Simulation summary

When the (S_O–Cu_i) defect complex in baddeleyite-type hafnium oxide (charge 0, spin 1/2, on the O site with 3 Hf at a mean 2.08 Å, about C1 symmetry, nucleus: O with 4 Hf at 2.10 to 2.26 Å and 1 Cu at 2.31 Å, 2.31 Å from the atom with the most spin) is calculated with HSE (remark: this charge is never the stable one), the ¹⁷O principal hyperfine coupling constant (smallest in magnitude) is -44.4 MHz, the ¹⁷O A-tensor eigenvalue of intermediate magnitude is -44.5 MHz, the oxygen-17 hyperfine interaction tensor eigenvalue farthest from zero is -75.8 MHz and the core contribution to the ¹⁷O Fermi contact term is 7.79 MHz. When the (H_i–O_i) defect complex in cubic yttrium oxide (Ia-3, No. 206) (charge 0, spin 1/2, about C1 symmetry, nucleus: O with 1 O at 2.23 Å and 4 Y at 2.25 to 2.35 Å, 2.23 Å from the atom with the most spin) is calculated with HSE (remark: this charge is never the stable one), the ¹⁷O principal hyperfine coupling constant (smallest in magnitude) is -13.4 MHz, the ¹⁷O A-tensor eigenvalue of intermediate magnitude is -13.9 MHz, the oxygen-17 hyperfine interaction tensor eigenvalue farthest from zero is -173 MHz and the core contribution to the ¹⁷O Fermi contact term is 45.5 MHz. When the (Hf_Al–H_i) defect complex in α-alumina (charge -1, spin 1/2, about C1 symmetry, nucleus: O with 4 Al at 1.84 to 1.98 Å, 3.2 Å from the atom with the most spin) is calculated with HSE, the ¹⁷O principal hyperfine coupling constant (smallest in magnitude) is -22.9 MHz, the ¹⁷O A-tensor eigenvalue of intermediate magnitude is -23.1 MHz, the oxygen-17 hyperfine interaction tensor eigenvalue farthest from zero is -29.0 MHz and the core contribution to the ¹⁷O Fermi contact term is 0.92 MHz. We ran HSE on the (Li_Ga–Va_O) defect complex in β-gallium oxide (charge +1, spin 1/2, on the Ga site with 4 O at a mean 1.84 Å and the O site with 3 Ga at a mean 1.91 Å, about C1 symmetry, nucleus: O with 3 Ga at 1.86 to 2.01 Å, 2.53 Å from the atom with the most spin) and found that its ¹⁷O principal hyperfine coupling constant (smallest in magnitude) is -8.47 MHz, its ¹⁷O A-tensor eigenvalue of intermediate magnitude is -8.53 MHz, its oxygen-17 hyperfine interaction tensor eigenvalue farthest from zero is -76.9 MHz and its core contribution to the ¹⁷O Fermi contact term is 19.3 MHz. We ran HSE on the (F_O–Ti_Mg) defect complex in magnesium oxide (charge +1, spin 1, about C4v symmetry, nucleus: O with 5 Mg at 2.09 to 2.14 Å and 1 Ti at 2.13 Å, 2.13 Å from the atom with the most spin, mean of 4 alike) and found that its ¹⁷O principal hyperfine coupling constant (smallest in magnitude) is 2.84 MHz, its ¹⁷O A-tensor eigenvalue of intermediate magnitude is -3.23 MHz, its oxygen-17 hyperfine interaction tensor eigenvalue farthest from zero is 3.53 MHz and its core contribution to the ¹⁷O Fermi contact term is 0.71 MHz. When the (Ag_Zn–Va_Zn) defect complex in zinc oxide (charge -2, spin 1/2, about Cs symmetry, nucleus: O with 3 Zn at 1.92 to 1.97 Å and 1 Ag at 2.07 Å, 2.07 Å from the atom with the most spin) is calculated with HSE, the ¹⁷O principal hyperfine coupling constant (smallest in magnitude) is -0.70 MHz, the ¹⁷O A-tensor eigenvalue of intermediate magnitude is -0.88 MHz, the oxygen-17 hyperfine interaction tensor eigenvalue farthest from zero is -38.7 MHz and the core contribution to the ¹⁷O Fermi contact term is 10.3 MHz. We ran HSE on the (Sr_Zr–Ta_Zr) defect complex in m-zirconia (charge 0, spin 1/2, about C1 symmetry, nucleus: O with 1 O at 2.09 Å and 4 Zr at 2.22 to 2.47 Å, 2.09 Å from the atom with the most spin) (remark: this charge is never the stable one) and found that its ¹⁷O principal hyperfine coupling constant (smallest in magnitude) is -8.86 MHz, its ¹⁷O A-tensor eigenvalue of intermediate magnitude is -9.97 MHz, its oxygen-17 hyperfine interaction tensor eigenvalue farthest from zero is -220 MHz and its core contribution to the ¹⁷O Fermi contact term is 60.3 MHz. We ran HSE on the (Al_La–Sr_La) defect complex in hexagonal lanthanum oxide (P-3m1, No. 164) (charge 0, spin 1/2, about C1 symmetry, nucleus: O with 5 La at 2.63 to 2.79 Å and 3 O at 2.74 to 2.98 Å, with the most spin) (remark: a lower, rearranged state exists) and found that its ¹⁷O principal hyperfine coupling constant (smallest in magnitude) is 74.2 MHz, its ¹⁷O A-tensor eigenvalue of intermediate magnitude is 75.0 MHz, its oxygen-17 hyperfine interaction tensor eigenvalue farthest from zero is -287 MHz and its core contribution to the ¹⁷O Fermi contact term is 104 MHz. We ran HSE on Hf on Si's site next to interstitial Na in α-quartz SiO2 (P3221) (charge 0, spin 1/2, about C1 symmetry, nucleus: O with 2 Si at 1.61 Å, 3.35 Å from the atom with the most spin) (remark: this charge is never the stable one) and found that its ¹⁷O principal hyperfine coupling constant (smallest in magnitude) is -29.1 MHz, its ¹⁷O A-tensor eigenvalue of intermediate magnitude is -29.1 MHz, its oxygen-17 hyperfine interaction tensor eigenvalue farthest from zero is -33.4 MHz and its core contribution to the ¹⁷O Fermi contact term is 0.39 MHz.